First-principles data

Ta on Ga's site in zinc-blende GaAs [F-43m] (charge +2, no free-carrier scattering, 1e20 defects/cm³) was studied in HSE06 (partly with r2SCAN force constants) + T-matrix and Boltzmann transport (remark: the same calculation in r2SCAN missed its lab check on dopants that give free carriers; the defect's scattering is probably a little low; from a small supercell, whose images affect the defect strongly), where its lattice thermal conductivity at 300 K (with only the defect's force-constant change) equals 25.7 W/(m K).
The F interstitial in monoclinic HfO<sub>2</sub> (charge state -1, free-carrier scattering neglected, defect concentration 1×10²⁰ cm⁻³, lattice parameters a < b < c) was studied in r2SCAN + T-matrix and Boltzmann transport (remark: this method missed its lab check on dopants that give free carriers; the defect's scattering is probably a little low; the host's anharmonic force constants fit less well than usual), where its lattice thermal conductivity at 300 K (along a) equals 10.5 W/(m K), its lattice thermal conductivity at 300 K (along b) equals 11.7 W/(m K) and its lattice thermal conductivity at 300 K (perpendicular to a and b) equals 9.00 W/(m K).
Within r2SCAN + T-matrix and Boltzmann transport, Y replacing B in cubic BP (q = +2, Y relaxed off-site, no electron–phonon scattering, defect density 1e20 cm⁻³) (remark: this method missed its lab check on dopants that give free carriers; rough, as its electronic state depends on the k-points; rough, as an atom is too loosely held to be harmonic; sensitive to a small gap between the defect's levels; its structure depends on the supercell's size) is found to have a lattice thermal conductivity at 300 K (free paths limited by boundaries to 20 nm) of 23.0 W/(m K), a lattice thermal conductivity at 300 K (free paths limited by boundaries to 100 nm) of 44.2 W/(m K) and a lattice thermal conductivity at 300 K (free paths limited by boundaries to 1000 nm) of 64.1 W/(m K).
Within HSE06 (partly with r2SCAN force constants) + T-matrix and Boltzmann transport, Ga replacing C in 4H-SiC (4H polytype, C(h) site, neutral charge state, 1 unpaired electron, defect concentration 1×10²⁰ cm⁻³) (remark: the same calculation in r2SCAN missed its lab check; leaves out scattering by the defect's spin or reorientation; rough, as its electronic state depends on the k-points) is found to have a lattice thermal conductivity at 300 K (perpendicular to c) of 119 W/(m K) and a lattice thermal conductivity at 300 K (along c) of 122 W/(m K).